Within HSE06-D3(BJ)//r2SCAN+rVV10, the reaction Si-O-H* + AlMe3 → Si-O-AlMe2* + CH4 (next cycle's ligand exchange; following O-H* + SiCl4 → O-SiCl3* + HCl and then O-SiCl3* + H2O → O-SiCl2(OH)* + HCl and then O-SiCl2(OH)* + H2O → O-SiCl(OH)2* + HCl and then O-SiCl(OH)2* + H2O → O-Si(OH)3* + HCl; the grafted Si is bonded to one O of the surface) on α-cristobalite SiO2(101) with 4.9 single silanols per nm² (1.63 nm² cell) (remark: not checked against measurements) is found to have an adsorption energy E_ads of the reactant (negative = exothermic) of -1.18 eV, a final-state energy with the by-product desorbed, referenced to the isolated reactants of -2.09 eV, an E_rxn at the preferred site among those considered (non-interacting reactants to non-interacting products) of -2.58 eV, a ΔE_rxn from separated reactants to products still adsorbed on the surface of -2.24 eV and an E_des of the gas-phase product of 0.16 eV.